1. 4H-SiC, defect pair of boron incorporated on the silicon sublattice and fluorine incorporated on the carbon sublattice, 4H polytype, charge +1, spin 1/2, on the hexagonal site of Si and the quasi-cubic site of C, about C1 symmetry, nucleus: Si with 4 C at 1.88 to 1.89 Å, 2.89 Å from the atom with the most spin: r2SCAN on HSE06 geometries (remark: this charge is never the stable one) spin density integrated over the atom's Voronoi cell 0.022 electrons
2. monoclinic HfO2 (P21/c), defect pair of scandium incorporated on the hafnium sublattice and interstitial copper, charge +1, spin 1/2, about C1 symmetry, nucleus: Cu with 4 O at 1.90 to 1.93 Å, 1 Sc at 2.51 Å and 1 Hf at 2.59 Å, part of the defect and with the most spin: r2SCAN on HSE06 geometries spin density integrated over the atom's Voronoi cell 0.577 electrons